Calculated properties

## BaCu2Si (space group Pmmn, #59), (100) surface plane, 6.2 Å thick film
PBEsol results
E_vac − E_F: 3.31 eV

## SrZnSn2 (space group P21/m), (010) surface, 9.0 Å film
PBEsol results
E_vac − E_F: 3.83 eV

## Ti3Ir2NiIn2Al, (010)-oriented film, thickness: approx. 13 Å, indexing: ordered cell, substitution: Mg for outermost In
PBEsol results
E_vac − E_F: 4.20 eV

## La2Pt3NiIn2 (space group P3m1, #156), (11-20) surface plane, 6.9 Å thick film
HISS results
E_vac − E_F: 3.37 eV

## PdAuCuSn2, (11-20) film, about 9 Å thick (on the ordered crystal's own axes)
BEEF-vdW results
E_vac − E_F: 4.63 eV

## ordered Mg0.8Zn0.2Ag (space group P4/mmm, #123), (110) surface plane, 4.6 Å thick film
r2SCAN results
E_vac − E_F: 3.90 eV

## Ti3Ir2NiInAl2 (space group Amm2), (010) surface, 12.5 Å film
TASK results
E_vac − E_F: 3.96 eV

## La2Pd6Zn (space group P-3m1), (10-11) surface, 7.6 Å film
r2SCAN results
E_vac − E_F: 2.82 eV

## Sr3RhIn3Sn2 (space group P-62m, #189), (10-10) surface plane, 13.3 Å thick film
HISS results
E_vac − E_F: 3.15 eV

## NbP2 (space group C2/m), (010) surface, 9.7 Å film
PBEsol results
E_vac − E_F: 4.47 eV

## LaSnSe (space group P4/nmm), (100) surface, 8.4 Å film
r2SCAN results
remark: doubtful
E_vac − E_F: 4.10 eV

## TiNi2Cu (space group P4/mmm, #123), (110) surface plane, 8.6 Å thick film
HSE12 results
E_vac − E_F: 4.53 eV

## Pt3Pd (space group P63/mmc, #194), (0001) surface plane, 7.0 Å thick film
r2SCAN+SOC results
E_vac − E_F: 5.73 eV

## V5Cr4Zn (space group P4/mmm, #123), (110) surface plane, 4.1 Å thick film
PBEsol results
E_vac − E_F: 4.69 eV

## ScPdAu4 (space group C2/m), (010) surface, 8.6 Å film
HSE06 results
E_vac − E_F: 4.80 eV

## Sc4RhPd3 (space group P4/mmm, #123), (110) surface plane, 9.1 Å thick film
PBEsol results
E_vac − E_F: 3.74 eV

## Zr4WZn3 (space group P4/mmm), (110) surface, 9.5 Å film
HSEsol results
E_vac − E_F: 4.31 eV

## VAu3 (space group P63/mmc, #194), (0001) surface plane, 4.6 Å thick film
r2SCAN results
remark: not the ground state
E_vac − E_F: 4.76 eV

## ScTi4Rh5 (space group P4/mmm, #123), (101) surface plane, 11.7 Å thick film
r2SCAN results
E_vac − E_F: 3.73 eV

## Rh5Ni (space group P4/mmm, #123), (110) surface plane, 7.5 Å thick film
HSE12 results
E_vac − E_F: 5.19 eV

## Ca3AuIn3Ge2 (space group P-62m, #189), (10-10) surface plane, 6.3 Å thick film
HSE06 results
E_vac − E_F: 3.55 eV

## TaSi2C3 (space group I-4m2), (100) surface, 7.9 Å film
PBEsol results
E_vac − E_F: 4.38 eV

## Pd2InSb (space group P21/c, #14), (010) surface plane, 9.4 Å thick film
LDA results
E_vac − E_F: 4.53 eV

## Ba2As (space group Fm-3m), (110) surface, 8.2 Å film
HSE06 results
E_vac − E_F: 2.41 eV